First-principles data

the transition state for diffusion of N into the Al-terminated θ-CuAl2(001) surface, the most weakly bound atom of an adsorbed layer of 5.5 N atoms/nm² (4 per cell), with the others left on the surface, between its most stable site on the surface and that up to 2.15 Å deep; rev-vdW-DF2 (remark: the saddle leads to a state with a displaced host atom); height of N above the clean surface's top atoms: -0.65 Å; distance from N to the nearest Al: 1.88 Å; distance from N to the nearest Cu: 1.99 Å; distance from N to the nearest other N of the layer: 2.72 Å; Bader charge of N: -2.11 e
single N-for-Nb substitution 1.2 Å under the terminating Si plane of NbSi2(10-12), optimized geometry has N off its nominal site; rev-vdW-DF2; height of N above the clean surface's top atoms: 0.31 Å; displacement of N from the lattice site: 1.85 Å; distance from N to the nearest Si: 1.68 Å; Bader charge of N: -1.93 e; largest displacement of a host atom: 1.06 Å